First-principles data

Task: estimate the rev-vdW-DF2 result for atomic iodine adsorbed on the silicon-terminated (111) surface of C54-phase TiSi2 precovered with 15.4 silicon atoms per square nanometer (supercell area of 1.36 nm²) (remark: this method missed its lab check on clean surfaces; the surface itself rearranges; the layer rearranges into a lower form than its reference; the layer is metastable).
Answer: E_ads (negative if bound) -2.84 eV and E_ads − E_ads(clean surface), positive if weaker -0.38 eV

Q: What does HSE give for an In substitutional on Al (In_Al) in zinc blende aluminum monophosphide in F-43m, no. 216?
A: The only thermodynamically stable charge state is 0.00 e.

Q: What does optB88-vdW//rev-vdW-DF2 give for the reaction Ru(PhEt)(chd)* → Ru(cyclo[C(CHCH3)CHCHCHCHCH])(chd)* + H* on Ru(10-11) (PhEt: ethylbenzene, chd: 1,3-cyclohexadiene) (remark: the same calculation in rev-vdW-DF2 missed its lab check)?
A: The E_a from the adsorbed reactant is 0.60 eV and the transition-state level on the energy profile, with the gas-phase reactant as zero is -1.51 eV.

Task: estimate the PBE0-D3(BJ) result for the gas-phase reaction ZrCp(OtBu)3 → ZrCp(OH)(OtBu)2 + Me2C=CH2 (remark: not checked against measurements).
Answer: one-step activation enthalpy at 298 K 243.1 kJ mol⁻¹ and entropy of activation at 298 K and 1 bar (one step) -9 J/(mol K)

Task: estimate the harmonic transition-state theory on rev-vdW-DF2 result for the reaction B2* → 2 B* on Al/Rh-terminated RhAl(110) (remark: this method missed its lab check on barriers; the barrier may be too low, as DFT didn't follow the whole path).
Answer: log10 of the forward rate constant in s⁻¹ at 200 °C 4.9, log10 of the forward rate constant in s⁻¹ at 300 °C 6.3, log10 of the forward rate constant in s⁻¹ at 400 °C 7.4 and log10(k_rev/s⁻¹) at 300 °C, per site at unit coverages 1.5

Q: What does harmonic transition-state theory on RPBE//rev-vdW-DF2 give for the surface reaction CH3C(CH)O* + O* ⟶ CH3C(C)O* + OH* on the Rh(111) slab?
A: The base-10 logarithm of the per-site forward rate constant in s⁻¹ at 200 °C and unit coverages is -2.9, the base-10 logarithm of the per-site forward rate constant in s⁻¹ at 300 °C and unit coverages is -0.1, the base-10 logarithm of the per-site forward rate constant in s⁻¹ at 400 °C and unit coverages is 1.8 and the log10(k_rev/s⁻¹) at 300 °C, per site at unit coverages is 3.5.

Task: estimate the GGA-PBEsol result for Pt3 cluster on defective freestanding 1L-MoS2, with 1 of every 16 top-face S atoms missing (adsorbed without reacting with the surface) (remark: the same calculation in r2SCAN+rVV10 missed its lab check).
Answer: energy of the heaped or upright form less the flat-lying form 1.10 eV

Q: What does RPBE + harmonic transition-state theory on rescaled r²SCAN geometries and vibrations give for S_i diffusion in molybdenum in Im-3m, no. 229 (exposed to S2 at 1 bar, extrapolated from infinite dilution, ignoring compound formation) (remark: not checked against measurements; the barrier differs much at the rougher settings that chose the path)?
A: The log₁₀ of the permeability Φ (atoms m⁻¹ s⁻¹) at 100 °C is -33.0, the log₁₀ of the permeability Φ (atoms m⁻¹ s⁻¹) at 400 °C is -10.9 and the log₁₀ of the permeability Φ (atoms m⁻¹ s⁻¹) at 800 °C is -0.6.

Task: estimate the HSE06 on r²SCAN geometries result for a Zn atom (bonded to 4 O; 2.90 Å from the defect) at interstitial H (charge -1; as a hydroxyl; nearest metals Ga at 2.5 Å, Ga at 2.6 Å, Zn at 2.6 Å, Ga at 2.8 Å and Zn at 2.9 Å) in amorphous InGaZnO4 (cooled at 270 K/ps) (remark: such values missed their lab check; a learned potential made the glass; it may ionize in a larger cell; metals trap two of the electrons, and in HSE06 such forms are almost never as stable as charge +1).
Answer: QCC C_Q for Zn-67 23.7 MHz

Task: estimate the r²SCAN on PBEsol geometries result for randomly located tungsten vacancy defects (V_W) in ditungsten nitride in I4_1/amd, no. 141 (W-site fraction 5%, overall site fraction 3.1/100).
Answer: DOS at E_F 0.45 states/(eV atom)

Q: What does PBEsol + Boltzmann transport with a constant relaxation time give for theta-TaN in P-6m2 (r2SCAN structure) (remark: the same calculation in r2SCAN missed its lab check on Hall coefficients for a constant mean free path; its Fermi surface is small, so slight doping could change this greatly)?
A: The low-field ordinary Hall constant at 295 K for a field applied along the a direction (positive if hole-like) is 328 ×10⁻¹⁰ m³/C, the 295 K low-field ordinary Hall coefficient (B along c, electrons negative, holes positive) is 248 ×10⁻¹⁰ m³/C and the ordinary ⟨R_H⟩ (295 K, B → 0, orientation average) is 302 ×10⁻¹⁰ m³/C.

Task: estimate the scalar-relativistic r²SCAN result for the isolated neutral N–Ge diatomic system (energy: CM frame, scattering: classical, potential: repulsive part, state: lowest found) (remark: not checked against measurements).
Answer: momentum transfer cross-section σ_mt at a collision energy of 100 eV 2.31 Å², momentum transfer cross-section σ_mt at a collision energy of 300 eV 1.29 Å², momentum transfer cross-section σ_mt at a collision energy of 1000 eV 0.607 Å² and momentum transfer cross-section σ_mt at a collision energy of 3000 eV 0.266 Å²

Q: What does r²SCAN give for an O vacancy occupied by a single H atom in amorphous In-Ga-Zn-O (In:Ga:Zn = 5:1:3) (E_F = E_CBM, μ referenced to ½O2 and ½H2) (remark: a learned potential made the glass; not checked against measurements; some of its traps are shallow in r2SCAN, and may ionise in a larger cell)?
A: The formation energy spread (1σ) over sites at charge -1 is 0.32 eV.

Q: What does r²SCAN give for the N_O defect in a-In-Ga-Zn-O with a cation ratio of In:Ga:Zn = 5:1:6 (O position, pre-defect bond distances (Å): 1.99 (Zn), 2.05 (In), 2.12 (Zn), 2.31 (In)) (remark: a learned potential made the glass; not checked against measurements, and a related check on crystals missed; the RPA puts such levels lower in energy; one site in one model; in a larger cell the conduction band may take its electrons)?
A: The (1-/1+) thermodynamic transition level below the conduction band edge is 0.39 eV.

Q: What does HSE06-D3(BJ)//r²SCAN+rVV10 with a ωB97M-V cluster correction give for the reaction GeCl4(g) + H* → GeCl3* + HCl(g) (exchange with a surface group; the two bonds swap partners) at a surface Si atom on hydrogen-passivated silicon (110) surface (cell area 1.25 nm²) (remark: not checked against measurements)?
A: The activation energy E_a measured from the adsorbed state is 2.68 eV, the barrier height measured from the separated reactants is 2.28 eV, the E(TS) − E(adsorbed products) is 2.58 eV and the overall energy barrier including desorption (largest rise from any state to a subsequent one) is 2.68 eV.

Q: What does r²SCAN+rVV10 give for the reaction [C5HF6O2]* + Mo(CO)6 → [C5HF6O2]Mo(CO)5* + CO at a full inhibitor layer of hexafluoroacetylacetone (enol) (bound by Hhfac + NH2* → C5HO2F6* + NH3; 1.7 per nm²) on a-Si3N4 slab terminated by NH2 (4.3 nm⁻²) and NH (4.3 nm⁻²) (surface cell area 1.16 nm²) (remark: one patch of a glass that a learned potential made; the slab has a lower form)?
A: The Bader charge on the reacting O atom in the transition state is -1.15 e, the Bader charge on the reacting Mo atom in the transition state is 1.45 e and the Bader charge on the reacting C atom in the transition state is 1.13 e.